At the G0W0@r²SCAN level, LaCO (C2/m, #12) (start: r²SCAN) shows a ΔEg (direct minus fundamental, G0W0 from r²SCAN) of 0.00 eV.